Simulation summary

Task: estimate the r2SCAN+rVV10 result for isopropoxodimethylaluminium adsorbed on a full inhibitor layer of butanethiol (bound by BuSH → C4H9S* + ½ H2; 6.1 per nm²), less one molecule per cell, on clean Cu(111) (1.48 nm² supercell) (remark: the inhibitors move aside, over an unknown barrier).
Answer: shortest distance from the molecule's Al to an inhibitor's S 2.45 Å, Al height of the precursor above the pristine layer's top heavy atom -3.3 Å and Q_Bader(adsorbate) 0.00 e